DFT results

Calculations on a neutral vacancy on the P sublattice (V_{P}) in Pd₂BaPAs (No. 123) (vs. pure elements, 30 atoms/cell) with PBEsol yield a formation enthalpy of 1.7 eV.

Calculations on a S atom occupying a N lattice site (S_{N}) (next to 3 Sn) in ordered Sn₁.₅Ge₁.₅N₄ (No. 146) (sublattice concentration 1/16) with PBEsol yield a unit cell dimension a of 10.22 Å, a c-axis lattice parameter of 6.331 Å, an average distance from the impurity site to the 3 nearest atoms of 2.385 Å and a relative variation of the volume per atom of 4.669 %.

Calculations on a Ge atom occupying a Ti lattice site (Ge_{Ti}) in ordered Hf₀.₅Ti₀.₅N (No. 59) (sublattice concentration 1/8) with r2SCAN yield a unit cell dimension a of 3.131 Å, a lattice parameter b of 4.415 Å, a c-axis lattice parameter of 6.227 Å, an average distance from the impurity site to the 6 nearest atoms of 2.218 Å and a relative variation of the volume per atom of 1.252 %.

With PBEsol, we obtain for FeSi-type PtAl a unit cell dimension a of 4.868 Å, a theoretical density of 12.78 g/cm³, a mean nearest-neighbour distance of 2.596 Å and a shortest interatomic contact of 2.596 Å. Experimentally, PtAl (P213) has a = 4.866 Å (FeSi type) and a density of 12.8 g/cm³ (X-ray).

Calculations on Zr₃HfCN₃ (No. 160) with PBEsol yield a DOS within ~0.4 eV of EF of 0.267 states/eV per atom.

Calculations on a Sr atom occupying a Ba lattice site (Sr_{Ba}) in BaTiO₃ (barium titanium oxide) (No. 6) (sublattice concentration 1/6) with MACE-MPA-0 (machine-learned potential) yield a ΔE_sub of -0.2 eV.

Calculations on the (101̄0) Al₆As₅P surface (No. 157) (6.0-Å-thick slab) with PBE yield a CBM depth below vacuum of 4.5 eV.

With LAK, we obtain for ordered Ta₀.₂Nb₀.₈N (No. 38) a DOS within ~0.4 eV of EF of 0.087 states/eV per atom.